First-principles data

As1 Li2 Ni3 O8 (R-3) / r²SCAN+U shifted to the HSE06 gap / refractive index at 589 nm (across c): 2.46 / refractive index at 589 nm (along c): 2.61